* Ni14VTa [P4/mmm, tetragonal]: r2SCAN meta-GGA Ta local moment -0.06 μ_B, V local moment -0.49 μ_B
* Fe2UP2 [I4/mmm, tetragonal]: r2SCAN meta-GGA U local moment -2.14 μ_B, Fe local moment 1.86 μ_B
* Fr2Cu2VTe4 [C222]: r2SCAN+rVV10 V local moment 1.44 μ_B, Te local moment -0.06 μ_B
* Pu3Br3F5 [P-62m]: r2SCAN+U Pu local moment 4.72 μ_B
* ReZnRa2O6 [Fm-3m, cubic]: r2SCAN meta-GGA Re local moment 0.48 μ_B
* ytterbium oxybromide [P4/nmm, tetragonal]: r2SCAN+rVV10 Yb local moment 0.91 μ_B, O local moment 0.07 μ_B
* Ni3IrPt4 [I4/mmm]: r2SCAN meta-GGA Ir local moment 0.18 μ_B, Pt local moment 0.25 μ_B
* Ga2ZnIr4Fe [P4/mmm, tetragonal]: r2SCAN meta-GGA Fe local moment 3.42 μ_B, Ir local moment 0.27 μ_B